Calculated properties

Compound & Symmetry & System & Method & Length of lattice vector a [Å] & Unit-cell parameter c [Å] & Mass density [g/cc] & Average nearest-neighbor distance [Å] & Smallest first-neighbour distance of molybdenum [Å] & Longest Mo bond length in the first coordination shell [Å] \\
\hline
hexagonal ordered NbW0.5Mo0.5S4 & No. 187 & -0.5% uniaxial strain parallel to [11-20] & rev-vdW-DF2 & 3.244 & 24.43 & 5.404 & 2.441 & 2.423 & 2.427 \\